HgZnSeTe (I212121), at 8 GPa / r2SCAN / calculated VBM–CBM gap 0.71 eV
IrIn6 (P4/mmm), biaxially strained by -1.5% in the (110) plane / PET-MAD-S 1.6 (machine-learned potential) / average volume per atom 23.5 Å3/atom
SrSiO3 (Pm-3m), at 5 GPa / r2SCAN / lowest q = 0 optical phonon frequency ν_opt (minus sign if imaginary) 265.4 cm⁻¹ / mean electronic dielectric constant ε∞ 3.655 / n∞ (orientational average) 1.912 / ne − no 0.000 [lab value: SrSiO3 (monoclinic) at ambient pressure: refractive index 1.599 (at 589 nm, smaller of two listed indices)]
Mn2Fe2PdCo (P2/m) / vdW-DF-cx / calculated VBM–CBM gap 0.00 eV
CoNiAu2Sn8 (I4/mmm) / MACE-MPA-0 (machine-learned potential) / transverse wave speed cT in a polycrystalline solid 1.500 km/s / Debye temperature from elastic constants 176.4 K
YPd2Ge2 (I4/mmm), uniaxially strained by +1% along [100], zero transverse strain / PBEsol / lowest q = 0 optical phonon frequency ν_opt (minus sign if imaginary) 75.87 cm⁻¹
NaBaAgSnS4 (I-4) / PET-OMat-S (machine-learned potential) (remark: without LO-TO splitting) / highest-frequency Γ mode without LO–TO splitting 330 cm⁻¹
LaSc2Ga2N5 (R-3m) / PBEsol / bulk modulus 186 GPa